Calculated properties

Calculations on the aqueous conversion of [In(C2H2O2S)(H2O)4]⁺ (distorted octahedral, singlet, ligand bound by 1 carboxyl O and 1 thiol S) to [In(C2H2O2S)(H2O)5]⁺ (pentagonal bipyramidal, singlet, ligand bound by 1 carboxyl O and 1 thiol S) (balanced by liquid water; ligand, in any protonation state: thioglycolate) with PBE0-D3(BJ)/SMD//B3LYP-D4 with no outer waters (remark: not checked against measurements) yield a standard Gibbs energy change (ΔG°, 25 °C) of 26.5 kJ mol⁻¹.
Calculations on the aqueous conversion of [NbO(OH)4(H2O)]⁻ (distorted octahedral, singlet) to [NbO2(OH)2]⁻ (tetrahedral, singlet) (balanced by liquid water) with PBE0-D3(BJ)/SMD//B3LYP-D4 with no outer waters (remark: not checked against measurements) yield a standard Gibbs energy change (ΔG°, 25 °C) of -7.9 kJ mol⁻¹.
Calculations on the aqueous conversion of [Ga(C4H5NO2)(OH)(H2O)4]²⁺ (octahedral, singlet, ligand bound by 1 carbonyl O, protonated at amide N) to [Ga(C4H4NO2)(H2O)5]²⁺ (octahedral, singlet, ligand bound by 1 amide N) (balanced by liquid water; ligand, in any protonation state: succinimidate) with PBE0-D3(BJ)/SMD//B3LYP-D4 with no outer waters (remark: not checked against measurements) yield a standard Gibbs energy change (ΔG°, 25 °C) of -14.3 kJ mol⁻¹.
Calculations on the aqueous conversion of [Co(HPO4)(H2O)5] (octahedral, quartet, ligand bound by 1 phosphoryl O, protonated at phosphoryl O) to [Co(HPO4)(H2O)4] (octahedral, quartet, ligand bound by 2 phosphoryl O, protonated at phosphoryl O) (balanced by liquid water; ligand, in any protonation state: phosphate) with r2SCAN-D4/SMD//B3LYP-D4 with no outer waters (remark: not checked against measurements; a structure keeps a stray imaginary mode) yield a standard Gibbs energy change (ΔG°, 25 °C) of 13.8 kJ mol⁻¹.
Calculations on the aqueous conversion of [Sn(C2H4O2)(OH)(H2O)2]⁺ (distorted seesaw, singlet, ligand bound by 1 carboxyl O, protonated at carboxyl O) to [Sn(C2H3O2)(H2O)3]⁺ (square pyramidal, singlet, ligand bound by 2 carboxyl O) (balanced by liquid water; ligand, in any protonation state: acetate) with PBE0-D3(BJ)/SMD//B3LYP-D4 with no outer waters (remark: not checked against measurements) yield a standard Gibbs energy change (ΔG°, 25 °C) of -8.0 kJ mol⁻¹.
With ωB97M-V/SMD//B3LYP-D4 with 12 explicit outer waters and a learned potential's vibrations, we obtain for the aqueous conversion of [Ge(C3H2O4)2(H2O)2] (octahedral, singlet, ligand bound by 4 carboxyl O) to [Ge(C3H2O4)(C3H3O4)(OH)(H2O)2] (octahedral, singlet, ligand bound by 3 carboxyl O, protonated at carboxyl O) (balanced by liquid water; ligand, in any protonation state: malonate) (remark: not checked against measurements; unsure by about 10 kJ/mol) a standard Gibbs energy change (ΔG°, 25 °C) of 25.0 kJ mol⁻¹.
Calculations on the aqueous conversion of [Hf(C2H5NO2)(OH)2(H2O)3]²⁺ (distorted pentagonal bipyramidal, singlet, ligand bound by 2 carboxyl O, protonated at amine N) to [Hf(C2H5NO2)(OH)2(H2O)3]²⁺ (octahedral, singlet, ligand bound by 1 carboxyl O, protonated at amine N) (ligand, in any protonation state: glycinate) with ωB97M-V/SMD//B3LYP-D4 with no outer waters (remark: not checked against measurements) yield a standard Gibbs energy change (ΔG°, 25 °C) of -2.2 kJ mol⁻¹.
With r2SCAN-D4/SMD//B3LYP-D4 with no outer waters, we obtain for the aqueous conversion of [Zr(H3SiO4)(OH)(H2O)6]²⁺ (dodecahedral, singlet, ligand bound by 1 O, protonated at O ×3) to [Zr(H3SiO4)(OH)(H2O)4]²⁺ (octahedral, singlet, ligand bound by 1 O, protonated at O ×3) (balanced by liquid water; ligand, in any protonation state: silicate) (remark: not checked against measurements) a standard Gibbs energy change (ΔG°, 25 °C) of -4.0 kJ mol⁻¹.
With LC-ωPBE-D3(BJ)/SMD//B3LYP-D4 with no outer waters, we obtain for the aqueous conversion of [CeCl2(H2O)7]⁺ (capped square antiprismatic, doublet) to [CeCl2(H2O)5]⁺ (capped trigonal prismatic, doublet) (water in the balanced reaction taken as liquid) (remark: not checked against measurements) a standard Gibbs energy change (ΔG°, 25 °C) of -5.0 kJ mol⁻¹.
Calculations on the aqueous conversion of [Sn(C6H4O2)(OH)2(H2O)2] (octahedral, singlet, ligand bound by 2 phenolic O) to [Sn(C6H4O2)(OH)2(H2O)] (trigonal bipyramidal, singlet, ligand bound by 2 phenolic O) (balanced by liquid water; ligand, in any protonation state: catecholate) with r2SCAN-D4/SMD//B3LYP-D4 with no outer waters (remark: not checked against measurements) yield a standard Gibbs energy change (ΔG°, 25 °C) of 22.3 kJ mol⁻¹.
With PBE0-D3(BJ)/SMD//B3LYP-D4 with no outer waters, we obtain for the aqueous conversion of [Pt(C3H2O4)(H2O)2] (square planar, singlet, ligand bound by 2 carboxyl O) to [Pt(C3H3O4)(OH)(H2O)2] (square planar, singlet, ligand bound by 1 carboxyl O, protonated at carboxyl O) (balanced by liquid water; ligand, in any protonation state: malonate) (remark: not checked against measurements; a structure keeps a stray imaginary mode) a standard Gibbs energy change (ΔG°, 25 °C) of 27.7 kJ mol⁻¹.
Calculations on the aqueous conversion of [Au(C3H3O4)(OH)(H2O)2]⁺ (square planar, singlet, ligand bound by 1 carboxyl O, protonated at carboxyl O) to [Au(C3H2O4)(H2O)2]⁺ (square planar, singlet, ligand bound by 2 carboxyl O) (balanced by liquid water; ligand, in any protonation state: malonate) with r2SCAN-D4/SMD//B3LYP-D4 with no outer waters (remark: not checked against measurements) yield a standard Gibbs energy change (ΔG°, 25 °C) of -7.8 kJ mol⁻¹.
With ωB97M-V/SMD//B3LYP-D4 with no outer waters, we obtain for the aqueous conversion of [Mg(HPO4)(H2O)5] (octahedral, singlet, ligand bound by 1 phosphoryl O, protonated at phosphoryl O) to [Mg(HPO4)(H2O)4] (trigonal bipyramidal, singlet, ligand bound by 1 phosphoryl O, protonated at phosphoryl O) (balanced by liquid water; ligand, in any protonation state: phosphate) (remark: not checked against measurements) a standard Gibbs energy change (ΔG°, 25 °C) of 17.3 kJ mol⁻¹.
Calculations on the aqueous conversion of [Ti(C3H3O4)2(OH)2(H2O)] (distorted octahedral, singlet, ligand bound by 3 carboxyl O, protonated at carboxyl O ×2) to [Ti(C3H2O4)(C3H3O4)(OH)(H2O)2] (octahedral, singlet, ligand bound by 3 carboxyl O, protonated at carboxyl O) (balanced by liquid water; ligand, in any protonation state: malonate) with ωB97M-V/SMD//B3LYP-D4 with no outer waters (remark: not checked against measurements) yield a standard Gibbs energy change (ΔG°, 25 °C) of 1.2 kJ mol⁻¹.
With ωB97M-V/SMD//B3LYP-D4 with no outer waters, we obtain for the aqueous conversion of [TeO2(OH)4]²⁻ (octahedral, singlet) to [TeO4]²⁻ (tetrahedral, singlet) (water in the balanced reaction taken as liquid) (remark: not checked against measurements) a standard Gibbs energy change (ΔG°, 25 °C) of -10.7 kJ mol⁻¹.
With ωB97M-V/SMD//B3LYP-D4 with no outer waters, we obtain for the aqueous conversion of [As(C3H3O4)(OH)2] (trigonal pyramidal, singlet, ligand bound by 1 carboxyl O, protonated at carboxyl O) to [As(C3H2O4)(OH)] (trigonal pyramidal, singlet, ligand bound by 2 carboxyl O) (balanced by liquid water; ligand, in any protonation state: malonate) (remark: not checked against measurements) a standard Gibbs energy change (ΔG°, 25 °C) of 10.3 kJ mol⁻¹.